Calculated properties

crystal & space group & case & functional & remark & result \\
\hline
AlBiLiO$_{6}$Sc & R3 & - & r²SCAN & - & average ε$_{∞}$ 4.597; n$_{avg}$ (long-wavelength limit, mean over directions) 2.144 \\
Ge$_{2}$Mo$_{3}$SiTi$_{3}$ & P-62m & - & r²SCAN & doubtful & basal-plane ρ$_{e}$-ph at 300 K 206.6 uOhm cm; phonon resistivity ρ$_{ph}$ parallel to c at T = 300 K 60.86 uOhm cm; dimensionless electron–phonon coupling λ$_{el}$-ph 1.126; mean free path of electrons at 300 K 1.415 nm \\
TaZrCrRu & P4mm & on the lattice of TaNbCrRu & BEEF-vdW & - & calculated energy gap 0.00 eV \\
Fe$_{3}$PbSi$_{2}$ & P-6m2 & - & PBEsol+SOC & - & density of states within about 0.2 eV of the Fermi energy 0.935 states/eV per atom; highest spin moment of any atom 1.597 μB; magnitude of the largest atomic orbital magnetic moment 0.047 μB \\
BeCd$_{2}$Te$_{5}$Zn$_{2}$ & R3m & constrained to the BeHg$_{2}$Zn$_{2}$Te$_{5}$ lattice & HISS & - & calculated lowest direct band-gap energy E$_{dir}$ 2.241 eV \\
AgPd & P-6m2 & - & r²SCAN & - & density of states within about 0.2 eV of the Fermi energy 0.450 states/eV per atom; average electron speed at the Fermi level 6.894 10⁵ m/s; Drude ħω_p (rms average over x, y and z) 6.437 eV; ab-plane unscreened plasma frequency 6.602 eV; Drude plasma frequency for light polarized along c 6.094 eV; directionally averaged resistivity–mean free path product 9.337 10⁻¹⁶ Ω m² \\
AgAl$_{3}$Si$_{2}$Zr$_{3}$ & P-62m & - & PET-OMat-S (machine-learned potential) & - & softest optical mode frequency at q = 0 (negative if unstable) 87.51 cm^-1 \\
Br$_{2}$HgO$_{2}$Sr$_{2}$ & C2/m & - & GGA-PBEsol & - & electron effective mass m* 0.45 m_0 \\
ZrS2 & Fd-3m & - & HSE & - & cell volume per atom 23.8 A^3/atom \\
Nb2Ir3 & Immm & - & AM05 & - & density of states within about 0.2 eV of the Fermi energy 0.876 states/eV per atom \\
W3Ni2 & C2/m & - & HISS & - & calculated energy gap 0.00 eV \\
Al$_{3}$As$_{2}$P & Imm2 & (001) biaxial strain, ε = +3% & GGA-PBEsol & - & elastic strain energy 13.06 meV/atom; ⟨σ$_{∥}$⟩ (tension positive) 3.078 GPa \\